PET-OMAD-S (machine-learned potential) predicts that LaTiSi2 in Pmn2_1, no. 31 (+1% biaxial strain in the (001) plane) has an energy relative to the unstrained cell of 2.365 meV/atom and a mean in-plane stress, positive in tension of 1.955 GPa. rigid-ion Morse (force field) predicts that monoclinic gadolinium sesquioxide (-1.2% biaxial strain in the (001) plane) has an energy relative to the unstrained cell of 2.609 meV/atom and a mean in-plane stress, positive in tension of -2.442 GPa. DFT-PBEsol predicts that ordered Ge0.5Si0.5O2 in P2_12_12, no. 18 (+2.4% biaxial strain in the (100) plane, other dimensions held) has an energy relative to the unstrained cell of 18.53 meV/atom and a mean in-plane stress, positive in tension of 14.49 GPa. GFN1-xTB (tight binding) gives Sn2Si3Ge5 in R3m (+1.5% uniaxial strain along [0001]) an energy relative to the unstrained cell of 1.827 meV/atom and a uniaxial stress, positive in tension of 1.517 GPa. PET-OMat-S (machine-learned potential) gives ordered NiGe0.25Si0.75 in Pm, no. 6 (+2.25% shear strain between [100] and [001]) an energy relative to the unstrained cell of 2.372 meV/atom and a shear stress of 2.673 GPa. BLYP+D3(BJ) gives diindium trioxide (In2O3) in R-3, no. 148 (+3.6% shear strain between [0001] and [11-20]) an energy relative to the unstrained cell of 2.519 meV/atom and a shear stress of 1.577 GPa. DFT-PBEsol gives CsRbClI in P4mm (-3.6% biaxial strain in the (001) plane, other dimensions held) an energy relative to the unstrained cell of 15.11 meV/atom and a mean in-plane stress, positive in tension of -1.546 GPa. PET-OMat-S (machine-learned potential) predicts that Mg2ZnO3 in P-3m1 (-1% biaxial strain in the (0001) plane) has an energy relative to the unstrained cell of 2.175 meV/atom and a mean in-plane stress, positive in tension of -3.612 GPa. PET-OMAD-S (machine-learned potential) gives Hf2Zr2Ti3N7 in R3m, no. 160 (+1.5% biaxial strain in the (0001) plane) an energy relative to the unstrained cell of 5.562 meV/atom and a mean in-plane stress, positive in tension of 5.564 GPa. PET-OMat-S+D3(BJ) (machine-learned potential) predicts that a sheet of PbSn3O4 (-1.2% uniaxial strain along a shortest lattice vector) (remark: doubtful: it relaxed to a cell whose proportions differ from the given one's by over 8%) has an energy relative to the unstrained cell of 0.084 meV/atom and a uniaxial stress, positive in tension of -0.066 N/m. DFT-PBEsol gives ordered Hf0.5Zr0.5O2 in P2_1/m, no. 11 (-2% biaxial strain in the (001) plane) an energy relative to the unstrained cell of 9.374 meV/atom and a mean in-plane stress, positive in tension of -6.809 GPa. MACE-MPA-0 (machine-learned potential) gives theta-TaN in P-6m2 (-1% biaxial strain in the (0001) plane) an energy relative to the unstrained cell of 5.528 meV/atom and a mean in-plane stress, positive in tension of -8.185 GPa. DFT-PBEsol predicts that α-lithium metagallate in R-3m, no. 166 (-1.5% uniaxial strain along [0001]) has an energy relative to the unstrained cell of 1.480 meV/atom and a uniaxial stress, positive in tension of -3.107 GPa. PET-OMAD-S (machine-learned potential) predicts that Sr3ZrHfTiO9 in Amm2, no. 38 (+0.75% biaxial strain in the (100) plane) has an energy relative to the unstrained cell of 1.465 meV/atom and a mean in-plane stress, positive in tension of 2.357 GPa. DFT-PBEsol gives Al3NO3 in R-3m, no. 166 (-1% uniaxial strain along [0001]) an energy relative to the unstrained cell of 1.362 meV/atom and a uniaxial stress, positive in tension of -4.516 GPa. PET-MAD-S 1.6 (machine-learned potential) gives LaTiAl4 in P6/mmm, no. 191 (+4.5% uniaxial strain along [11-20], other dimensions held) an energy relative to the unstrained cell of 16.07 meV/atom and a uniaxial stress, positive in tension of 5.329 GPa. PW91 gives InAl3O6 in Cm (-0.5% biaxial strain in the (001) plane) (remark: doubtful: it includes the strain energy of another functional's geometry) an energy relative to the unstrained cell of 0.499 meV/atom. MACE-MPA-0 (machine-learned potential) gives Fe2Co3Ni3 in P4mm, no. 99 (-1.5% biaxial strain in the (001) plane) an energy relative to the unstrained cell of 3.428 meV/atom and a mean in-plane stress, positive in tension of -3.532 GPa. PET-OMAD-S (machine-learned potential) predicts that AlCNi3 in Pm-3m, no. 221 (+1.5% uniaxial strain along [110]) has an energy relative to the unstrained cell of 1.200 meV/atom and a uniaxial stress, positive in tension of 2.497 GPa. GFN1-xTB (tight binding) predicts that zinc-blende indium monoarsenide (+2.25% biaxial strain in the (110) plane) has an energy relative to the unstrained cell of 6.408 meV/atom and a mean in-plane stress, positive in tension of 1.661 GPa. DFT-r2SCAN predicts that Y3CdAlS7 in P63 (+1.5% biaxial strain in the (0001) plane) (remark: doubtful: it includes the strain energy of another functional's geometry) has an energy relative to the unstrained cell of -3.216 meV/atom. DFT-PBE gives ordered Hf0.75Ti0.25O2 in C222, no. 21 (+1% biaxial strain in the (001) plane) an energy relative to the unstrained cell of 1.457 meV/atom and a mean in-plane stress, positive in tension of 1.881 GPa. GFN1-xTB (tight binding) gives SnSi2Ge3 in I-4m2 (-0.75% biaxial strain in the (001) plane) an energy relative to the unstrained cell of 0.862 meV/atom and a mean in-plane stress, positive in tension of -0.755 GPa. DFT-PBE gives ordered InP0.2As0.4Sb0.4 in Imm2, no. 44 (+3% biaxial strain in the (001) plane) an energy relative to the unstrained cell of 10.56 meV/atom and a mean in-plane stress, positive in tension of 1.736 GPa. DFT-PBE gives AgCuIn2Se2S2 in P-4 (+1.6% biaxial strain in the (100) plane, other dimensions held) an energy relative to the unstrained cell of 3.937 meV/atom and a mean in-plane stress, positive in tension of 1.706 GPa. PET-OMAD-S+D3(BJ) (machine-learned potential) predicts that β-trisilicon tetranitride (+0.75% uniaxial strain along [0001]) has an energy relative to the unstrained cell of 0.883 meV/atom and a uniaxial stress, positive in tension of 3.493 GPa. DFT-PBEsol gives bismuth scandium oxide (BiScO3) in R3c, no. 161 (-0.5% biaxial strain in the (0001) plane) an energy relative to the unstrained cell of 0.599 meV/atom and a mean in-plane stress, positive in tension of -1.437 GPa. PET-OMat-S (machine-learned potential) predicts that ordered Cd0.875Zn0.125S0.5Te0.5 in R3m, no. 160 (+3% uniaxial strain along [0001], other dimensions held) has an energy relative to the unstrained cell of 6.345 meV/atom and a uniaxial stress, positive in tension of 2.207 GPa. DFT-PBEsol gives w-boron nitride in P6_3mc, no. 186 (+2% uniaxial strain along [0001], other dimensions held) an energy relative to the unstrained cell of 7.143 meV/atom and a uniaxial stress, positive in tension of 19.52 GPa. MACE-MPA-0 (machine-learned potential) gives ordered PbS0.875Se0.125 in P2/m, no. 10 (+1.5% biaxial strain in the (001) plane) an energy relative to the unstrained cell of 2.509 meV/atom and a mean in-plane stress, positive in tension of 0.961 GPa. MEAM (force field) gives Co3Pd in C2/m, no. 12 (-1.5% biaxial strain in the (001) plane) an energy relative to the unstrained cell of 9.802 meV/atom and a mean in-plane stress, positive in tension of -8.994 GPa. PET-OMAD-S+D3(BJ) (machine-learned potential) gives Ga2AlAs3 in P3m1, no. 156 (+2.4% biaxial strain in the (0001) plane, other dimensions held) an energy relative to the unstrained cell of 13.06 meV/atom and a mean in-plane stress, positive in tension of 3.729 GPa.